{"compound": "CuZnO2", "space_group": "R3m", "method": "MACE-MPA-0 (machine-learned potential)", "volume [Å³/atom]": 12.1}
{"compound": "Bi4CdZnO12", "space_group": "Pm", "system": "-0.8% biaxial strain in the (100) plane", "method": "PET-OMat-S+D3(BJ) (machine-learned potential)", "volume [Å³/atom]": 14.0}
{"compound": "AlGaAsSb", "space_group": "P3m1", "method": "PBE", "lowest optical phonon at the zone centre (negative if imaginary) [cm⁻¹]": 49.40}
{"compound": "Cu2K3Rb3O2", "space_group": "P-4m2", "method": "SevenNet-0 (machine-learned potential)", "bulk modulus [GPa]": 19}
{"compound": "Ge2Sn2S2TeSe", "space_group": "Pmm2", "method": "PBE", "density [g/cm³]": 5.227, "mean distance to the nearest neighbour [Å]": 2.728, "lattice constant a [Å]": 4.076, "lattice constant b [Å]": 5.956, "lattice constant c [Å]": 17.10, "mean distance from the Ge site to its 6 nearest neighbours [Å]": 2.970}
{"compound": "GaTe", "system": "sheet, +3% uniaxial strain in its plane, at right angles to a shortest lattice vector", "method": "HSE06@PBE", "calculated band gap [eV]": 1.83}
{"compound": "YTlGe", "space_group": "Cmcm", "method": "MACE-MPA-0 (machine-learned potential)", "formation energy [eV/atom]": -0.37}
{"compound": "PtIrSi2", "space_group": "Pmc2_1", "method": "PBEsol", "density of states within about 0.2 eV of the Fermi level [states/eV per atom]": 0.146}
{"compound": "MoSb", "space_group": "P-6m2", "method": "r2SCAN", "volume [Å³/atom]": 19.7}
{"compound": "Ti2PbBaO6", "space_group": "Amm2", "method": "PBE", "remark": "doubtful", "electron effective mass [m_e]": 0.81}
{"compound": "MoGe", "space_group": "P213", "system": "on the lattice of RuGe", "method": "LDA", "density of states within about 0.2 eV of the Fermi level [states/eV per atom]": 0.704}
{"compound": "Zr2GeSiO8", "space_group": "I-4", "system": "-3% biaxial strain in the (001) plane, other dimensions held", "method": "HSE06@PBE", "calculated smallest direct gap [eV]": 6.808}
{"compound": "TiCoGe", "space_group": "P-62m", "system": "+1.5% biaxial strain in the (0001) plane, other dimensions held", "method": "PBEsol", "density of states within about 0.2 eV of the Fermi level [states/eV per atom]": 0.951, "spin polarisation near the Fermi level [%]": 1.25, "largest spin moment on one atom [μB]": 0.036}
{"compound": "NbHfCN", "space_group": "P-6m2", "method": "PBE", "volume [Å³/atom]": 13.6}
{"compound": "Al2PtIr", "space_group": "P4/mmm", "system": "+2% biaxial strain in the (001) plane", "method": "SevenNet-0 (machine-learned potential)", "volume [Å³/atom]": 14.3}
{"compound": "ZrGeTe4", "space_group": "Cmc21", "system": "-1.2% uniaxial strain along [001]", "method": "PET-MAD-S 1.6+D3(BJ) (machine-learned potential)", "energy relative to the unstrained cell [meV/atom]": 0.731, "uniaxial stress, positive in tension [GPa]": -0.663}